When Co3GeIn2 [Cmmm] is calculated with r2SCAN, the formation energy is 0.18 eV atom⁻¹.